DFT results

- Ga2Sr3P4 (No. 15), bands: hse06, direction: slowest, kelvin: 600, field: 100, length: 50: ensemble Monte Carlo (on r²SCAN's valleys corrected by HSE06) (remark: with couplings borrowed from higher states, still rising where the simulation ends) maximum drift velocity of electrons at 600 K, in the slowest direction 0.228 10⁷ cm/s